First-principles data

r²SCAN+rVV10 predicts that Sc2Fe2CSn2 in C2/m has a formation energy per atom of -0.40 eV/atom. r2SCAN gives the (100) surface of Sc2Se in Pnma (10.8-Å-thick slab) a mean NN distance of 2.718 Å, a slab thickness between the outermost nuclei of 9.863 Å and a shortest nearest-neighbor distance of 2.670 Å. r2SCAN predicts that a neutral Ga vacancy defect (Vac_{Ga}) (site 3 of 3) in AlAs7Ga6 in Imm2 (28-atom simulation cell) has an avg. 1NN radial relaxation around the defect (+ outward, − inward) of -0.171 Å and a greatest distance moved by any host atom of 0.265 Å. r²SCAN+SOC predicts that V substituting for Nb (site 2 of 2) in Nb2C in Pnma (1 in 16) has a density of states within about 0.4 eV of the Fermi energy of 0.390 states/eV per atom. PBEsol predicts that the (010) surface of MoN2WZr in Cc (5.2-Å-thick slab) has a surface formation energy of 2.45 J/m². PBEsol predicts that a neutral Bi vacancy in BiAs3 in R-3m (32-atom cell) has a density of states within about 0.4 eV of the Fermi energy of 0.299 states/eV per atom. r²SCAN+rVV10 gives a sheet of TiSe2 in P63/mmc (2 layers) (remark: doubtful) a work function φ of 5.70 eV. rVV10 gives neutral antisite C on the Zn sublattice (C_{Zn}) in C2N4SrZn in P2_1/m (32-atom supercell, elemental reference states) (remark: doubtful: it includes the strain energy of another functional's geometry) a ΔEf of 3.27 eV. HSE06+D3(BJ) gives a substitutional Se impurity at the Cl site (Se_{Cl}) in Br2Cl2Re in Immm (1 out of 12) (remark: doubtful) a theoretical largest Eg near the Fermi energy of 0.782 eV. r2SCAN predicts that a substitutional Sn impurity at the Mg site (Sn_{Mg}) (site 1 of 2) in FeMg2Rh4Zr in P4/mmm (1 out of 8) has a substitution energy E_sub of -0.08 eV. r2SCAN gives HfO5W in P1 a unit-cell edge length a of 3.856 Å, a unit-cell parameter b of 3.857 Å, a lattice constant c of 6.537 Å, a density of 7.642 g/cc, a mean NN distance of 1.879 Å and an avg. NN distance (Hf) of 1.969 Å. HSE06 gives a neutral Y vacancy defect (Vac_{Y}) in AlPd6Y in P4/mmm (32-atom supercell, elemental reference states) (remark: doubtful: it includes the strain energy of another functional's geometry) a ΔEf of 5.81 eV. PBEsol predicts that Ga2Ti5Zn in I4/mmm has a volume per atom of 15.4 Å^3/atom. HSE06 predicts that neutral H at an interstitial site (H_{i}) in N6YZr5 in C2/m (36-atom supercell, elemental reference states) (remark: doubtful: it includes the strain energy of another functional's geometry) has a ΔEf of 1.27 eV. HSEsol gives the (11-20) surface of AcCsS2 in R-3m (6.6-Å-thick slab) (remark: doubtful: it includes the strain energy of another functional's geometry) a surface formation energy of 0.68 J/m². r2SCAN predicts that the (100) surface of CoH3Lu in Cmcm (5.3-Å-thick slab) has a slab thickness between the outermost nuclei of 3.953 Å and a shortest nearest-neighbor distance of 1.611 Å. r2SCAN predicts that InGa7PSb7 in Cm has a unit-cell edge length a of 28.22 Å, a unit-cell parameter b of 4.320 Å and a lattice constant c of 7.478 Å. sX-LDA gives the (11-20) surface of AlAs4BGa2 in R3m (7.7-Å-thick slab) a theoretical bandgap energy of 1.31 eV. PBEsol gives Hf2Ru in P4/mmm a volume per atom of 18.1 Å^3/atom. HSE06 gives a substitutional Ta impurity at the Ga site (Ta_{Ga}) in zinc blende AsGa (1 out of 16) (remark: doubtful) a theoretical largest Eg near the Fermi energy of 0.878 eV. When undoped AsGa (zincblende, F-43m) is measured, the band gap is 1.43 eV. HISS predicts that a substitutional S impurity at the O site (S_{O}) (4-fold site) in O2Pb in Pnma (x_S = 6.25%) (remark: doubtful: the average over energy may be far from the value at the Fermi level itself, and can even change the other way) has a density of states within about 0.4 eV of the Fermi energy of 0.024 states/eV per atom. r2SCAN gives the (10-10) surface of GaIn2N3 in P-3m1 (11.0-Å-thick slab) a surface formation energy of 2.09 J/m². r2SCAN predicts that the (001) surface of V6Mo2Mn in C2/m (18.9 Å film) has a theoretical bandgap energy of 0.00 eV. r2SCAN predicts that the (101) surface of AuPt5V4 in P4/mmm (10.7-Å-thick slab) (remark: doubtful) has a density of states within about 0.2 eV of the Fermi energy of 0.743 states/eV per atom, a spin polarization ratio near the Fermi energy of 9.85 % and a largest atomic spin magnetic moment of 1.960 μB. r2SCAN gives a neutral native Ga interstitial (Ga_{i}) in Ga2Sc5Si in Fmmm (32-atom simulation cell) a density of states within about 0.4 eV of the Fermi energy of 0.844 states/eV per atom. PBEsol gives the (010) surface of Bi3SbSe6 in P2_1/m (6.1-Å-thick slab) (remark: doubtful: the cells may differ in a second way, such as a distortion that only some of them made, so their differences needn't come from the stated change) an ionization potential of 5.17 eV. r2SCAN gives the (110) surface of InNiRuZr in F-43m (4.5-Å-thick slab) a theoretical bandgap energy of 0.00 eV. PBEsol gives BaSrZn2Sn2 in P-3m1 a formation energy per atom of -0.55 eV/atom. HSE06 predicts that a slab model of the (100) surface of HfMoZr (approximately 8 Å thick, with Nb on the outermost Zr sites) has a density of states within about 0.2 eV of the Fermi energy of 0.815 states/eV per atom. PBEsol predicts that Fe3La2 in P-3m1 has a density of states within about 0.4 eV of the Fermi energy of 1.235 states/eV per atom, a spin polarization ratio near the Fermi energy of 1.07 % and a largest atomic spin magnetic moment of 1.643 μB. LDA gives Ir3Ti4 in R-3 a density of states within about 0.4 eV of the Fermi energy of 1.029 states/eV per atom. r2SCAN gives a substitutional Zr impurity at the W site (Zr_{W}) in scheelite-type BaO4W in I4_1/a (1 out of 8) a theoretical largest Eg near the Fermi energy of 4.320 eV and a theoretical electronic gap between occupied and empty levels of 0.000 eV.